We ran r2SCAN+U on tetragonal CoNa₂KO₄ in I-42m, #121 and found that its principal EFG component Vzz at the O site is 8.02 ×10²¹ V/m², its electric field gradient asymmetry η at the oxygen nucleus is 0.56, its modulus of the oxygen nuclear quadrupole coupling e²Qq/h is 4.97 MHz and its highest nuclear quadrupole resonance frequency of oxygen is 1.41 MHz.